La2SbSe in P4/mmm; HSE06 hybrid DFT; calculated electronic band gap 0.00 eV
chalcopyrite BCuSe2, (100) in-plane biaxial strain of -4.5%, no out-of-plane cell relaxation; HSE06 hybrid DFT; calculated minimum direct band gap 2.003 eV; energy relative to the unstrained structure 50.88 meV per atom; average in-plane stress (tensile positive) -11.77 GPa
H4LaLu in P4/nmm, (2+2) SL; GGA-PBEsol; phonon-limited basal-plane resistivity at 300 K 15.53 uOhm cm; c-axis resistivity due to electron-phonon scattering at 300 K 22.84 uOhm cm; e-ph coupling constant 0.248; electron mean free path at 300 K 9.579 nm
silver(II) triflate in P-1; r2SCAN meta-GGA (remark: doubtful: it includes the strain energy of another functional's geometry); E_form -1.36 eV/atom